Simulation summary

AgAuCl4 (space group C2/m), on the lattice of AgAuBr4 / rev-vdW-DF2 (remark: doubtful) / mh* (harmonic average over directions) 1.632 m₀
Mg5ZnSTe5 (space group P3m1, trigonal) / r2SCAN+SOC / mh* (harmonic average over directions) 0.386 m₀
C12H14N4O6Zn (space group P-1, triclinic), at p = 1 GPa / r2SCAN+D4 (remark: doubtful) / mh* (harmonic average over directions) 2.571 m₀
K3MgZn2Sb3O12 (space group C2, monoclinic) / DFT (r2SCAN) (remark: doubtful) / mh* (harmonic average over directions) 3.999 m₀